Computed values

- Pb (space group Fm-3m): DFT (r2SCAN) mean Bader basin volume (Pb) 31.2 Å³
- cesium manganese gallium hydride Cs2MnGaH6 (space group P-3m1): r2SCAN with spin–orbit coupling valence spin splitting 0.00 meV, valence spin splitting coefficient α 0.00 eV Å, conduction spin splitting 0.00 meV, conduction spin splitting coefficient α 0.00 eV Å